GGA-PBE predicts that ordered Hf0.5Zr0.5 (R-3m, #166) (remark: without LO-TO splitting) has a highest zone-center phonon frequency of 123 cm⁻¹.
MACE-MPA-0 (machine-learned potential) gives BaSrCu2O4 (Amm2) (remark: without LO-TO splitting) a highest zone-center phonon frequency of 557 cm⁻¹.
SevenNet-0 (machine-learned potential) gives Sr2TiNbSe6 (P4/mmm, #123) (remark: without LO-TO splitting) a highest zone-center phonon frequency of 192 cm⁻¹.
r²SCAN predicts that beta-MgH2 (Pa-3, #205) (remark: without LO-TO splitting) has a highest zone-center phonon frequency of 1334 cm⁻¹.